## LaAl2Si2 [P-3m1, trigonal], (0001) surface
r2SCAN meta-GGA results
work function Φ: 4.31 eV

## Mg2HgTe3 [Cc]
a photodiode's simulation (drift-diffusion, with HSE06's gap and AMSET on r2SCAN's bands) results
photodetector bandwidth: 6.22 GHz
product of 3 dB bandwidth and QE: 6.22 GHz
photodiode saturation current density: 369.0 A/cm²
quantum efficiency η at λ = 355 nm: 100 %